DFT results

CdHgTeSe [Cm], on the lattice of MgHgTeSe
functional: B1WC
theoretical band gap: 0.63 eV

PtSe$_{6}$Br$_{2}$ [P$\bar{1}$]
functional: GGA-PBEsol
theoretical band gap: 0.83 eV

BaAu$_{2}$Zn$_{2}$ [I4/mmm]
functional: GGA-PBEsol
theoretical band gap: 0.00 eV

ordered Al$_{0.25}$Ga$_{0.75}$P$_{0.5}$Sb$_{0.5}$ [Pm]
functional: HSE
theoretical band gap: 0.88 eV